crystal  symmetry  case  method  remark  result
orthorhombic Al4InPAs4  #44  neutral H_i, 50-atom cell, μi = μi(pure element)  MACE-MPA-0 (machine-learned potential)  -  defect formation energy 1.08 eV
Be2Hf  P6/mmm  -  DFT-HSE06  -  computed energy band gap 0.00 eV
tetragonal Cu2WNbTi2  #99  -  PET-OMat-S (machine-learned potential)  -  isotropic shear modulus μ (Hill approximation) 55.84 GPa; Hill Young's modulus EH 149.4 GPa; alloy formation enthalpy from the P4/nmm parent compounds TiWCu and TiNbCu 4.208 meV atom⁻¹; Voigt-Reuss-Hill Poisson ratio ν_VRH 0.338; longitudinal sound velocity vl (polycrystalline) 5.020 km/s; vt (polycrystal) 2.483 km/s
Cs2ZnSnTe3Se  Cm  -  DFT-r2SCAN  -  effective mass of electrons 0.52 m_e
double perovskite MnCoY2O6  -  -  DFT-PBEsol  -  computed energy band gap 0.00 eV
TaNbN2  Imm2  (100) surface, 8.7 Å film  DFT (LDA)  doubtful  vacuum work function 5.03 eV
scandium thiophosphate (ScPS4)  -  Ti_Sc in a sheet, 1/6 substitution  DFT-HSE06  -  CBM depth below vacuum 4.17 eV
ZrAgZnSn  Pmmm  -  DFT-r2SCAN  -  N(E) within ~0.4 eV of EF 0.338 states/eV per atom